{"formula": "gaseous disilazane", "xc": "binary-encounter-Bethe (BEB) theory on Hartree-Fock orbitals with an ωB97M-V threshold", "remark": "not checked against measurements", "electron energy at the peak of the ionization cross section [eV]": 66}
{"formula": "gaseous CH3CCl3", "case": "name: 1,1,1-trichloroethane", "xc": "binary-encounter-Bethe (BEB) theory on Hartree-Fock orbitals with an ωB97M-V threshold", "remark": "not checked against measurements", "electron energy at the peak of the ionization cross section [eV]": 74}